## Ga₂SeS₄ (I4/m)
DFT (PBEsol) results
remark: doubtful: the cell and its end members may not have kept one structure
mixing enthalpy with respect to I4/m Ga₂Se₅ and I4/m Ga₂S₅: -62.68 meV per atom